First-principles data

Crystal  Case  Method  Remark  Result
clean Si(001)-(2×1) under +3.0% biaxial strain  reaction SiH4(g) → SiH3* + H* (dissociative adsorption) at the two atoms of one dimer (bare Si and bare Si), 2.51 nm² simulation cell  r2SCAN+rVV10  -  transition-state interatomic distance of the Si–Si bond made in the reaction 2.85 angstrom; R(H-Si) in the transition-state geometry, new bond 1.61 angstrom; transition-state interatomic distance of the Si–H bond broken in the reaction 1.69 angstrom; ν$_{i}$(TS), lower bound 155 cm⁻¹
gas-phase ion-pair formation e⁻ + SiMe(NC4H8) → Si(NC4H8)⁺ + CH3⁻ + e⁻  ligand: pyrrolidino  r2SCAN-D4//ωB97X-D3(BJ)  not checked against measurements  thermochemical threshold E$_{th}$(0 K) 9.38 eV
bare, unpassivated ($\bar{1}$11) surface of the monoclinic polymorph of ZrO$_{2}$  C atom (in C4F4; bonded to 2 F and C, and to O of the surface) of reacted hexafluorobutadiene (split into C4F4 (on O and Zr) and 2 × F (on Zr)), adsorption density 0.75 nm⁻²  PBEsol ΔSCF on r2SCAN+rVV10 geometries  its lab check passed, but had no case like this; other products may be lower  C 1s BE (vs. E$_{vac}$ of the adsorbate-free surface, one-point calibration to experiment) 295.88 eV
Ta_4/TaC(100) (clean surface)  best structure from the search, no reaction with the substrate  r2SCAN+rVV10  this method missed its lab check  energy gain per atom on clustering of isolated adatoms (positive if clustering is favorable) 1.73 eV; formation energy per metal atom (reference: bulk metal) 1.34 eV; binding energy per atom relative to free atoms (positive = bound) 6.96 eV; ΔE of fission into supported clusters of size 2 and 2 3.20 eV